Y₄BSe₃ in Cmmm / anisotropic Eliashberg theory in r2SCAN / superconducting temperature by anisotropic Eliashberg theory in r2SCAN, with any correction for spin-orbit coupling 0.0 K
La₂Al₂Ge₃ in R3̄m, spin-orbit: if heavy / anisotropic Eliashberg theory in r2SCAN / superconducting temperature by anisotropic Eliashberg theory in r2SCAN, with any correction for spin-orbit coupling 0.0 K
BaCuGa in P6₃/mmc, spin-orbit: if heavy / anisotropic Eliashberg theory in r2SCAN / superconducting temperature by anisotropic Eliashberg theory in r2SCAN, with any correction for spin-orbit coupling 2.4 K
Sc₈As₄Se₃ in C2/m / anisotropic Eliashberg theory in r2SCAN / superconducting temperature by anisotropic Eliashberg theory in r2SCAN, with any correction for spin-orbit coupling 0.0 K
ScZr₅N₄ in C2/m / anisotropic Eliashberg theory in r2SCAN / superconducting temperature by anisotropic Eliashberg theory in r2SCAN, with any correction for spin-orbit coupling 2.0 K
Sc₂ZnS in Cmcm / anisotropic Eliashberg theory in r2SCAN / superconducting temperature by anisotropic Eliashberg theory in r2SCAN, with any correction for spin-orbit coupling 1.0 K
La₃Pd₄ in R3̄ / anisotropic Eliashberg theory in r2SCAN / superconducting temperature by anisotropic Eliashberg theory in r2SCAN, with any correction for spin-orbit coupling 0.6 K
Pr₂Pd₄P₃ in I4̄m2 / anisotropic Eliashberg theory in r2SCAN / superconducting temperature by anisotropic Eliashberg theory in r2SCAN, with any correction for spin-orbit coupling 0.0 K
LiSc₄Al₃ in Im3̄m, spin-orbit: if heavy / anisotropic Eliashberg theory in r2SCAN / superconducting temperature by anisotropic Eliashberg theory in r2SCAN, with any correction for spin-orbit coupling 0.0 K
CaRu₆P₄ in P6̄m2 / anisotropic Eliashberg theory in r2SCAN / superconducting temperature by anisotropic Eliashberg theory in r2SCAN, with any correction for spin-orbit coupling 0.0 K
Dy2RhGa3 in Cm / anisotropic Eliashberg theory in r2SCAN / superconducting temperature by anisotropic Eliashberg theory in r2SCAN, with any correction for spin-orbit coupling 2.1 K
Ba3Ga2Ge2 in Immm / anisotropic Eliashberg theory in r2SCAN / superconducting temperature by anisotropic Eliashberg theory in r2SCAN, with any correction for spin-orbit coupling 0.2 K